DFT results

| Formula | Space group | Case | Theory | Remark | Result |
|---|---|---|---|---|---|
| IGZO | P2/m, #10 | vacancy-Mg pair (VIn–MgZn), long-range-ordered alloy | HSE | the host may rearrange around Mg_Zn–v_In(0); Mg_Zn–v_In can rearrange into a lower defect | metastable transition level above valence band (0/-1) 1.24 eV; metastable transition level below conduction band (0/-1) 1.75 eV |
| SrSnF$_6$ | Fm$\bar{3}$m, #225 | substitutional Sb on the Sn site (SbSn) | r²SCAN with HSE06 band edges | - | emission width at 300 K (hole capture at charge 0) 0.93 eV |